Formula & System & Functional & Remark & Result \\
\hline
(111) face of TiN with NH filling all positions of the missing next nitrogen layer & Ti atom (in Cl2Ti; bonded to 2 Cl, and to 3 N of the surface) of the adsorbed product of the step N-TiCl3* + H → N-TiCl2* + HCl (earlier: TiCl4 binds at N-H and loses Cl as HCl), coverage = 1.08/nm2 & RPBE ΔSCF on r2SCAN+rVV10 geometries & not checked against measurements; an idealized termination; the product may have lower forms; less sure for a transition metal in a compound & work-function-corrected Ti 2p3/2 binding energy shift vs. Ti with 4 bonded Cl neighbours in TiCl$_4$ vapour (Φ of the adsorbate-free surface added) -6.90 eV \\
bare C54-TiSi2(001) & surface Ti atom (bonded to 8 Si, and to 2 C of the adsorbate; level with the adsorbate-free surface's top heavy atom) beside intact adsorbed C2H2, coverage 0.64 per nm² & RPBE ΔSCF on r2SCAN+rVV10 geometries & its lab check passed, but had no case like this; the thin slab distorts; the surface is metastable, as it has a lower form & Ti 2p3/2 relative binding energy (substrate line set to zero) 0.31 eV \\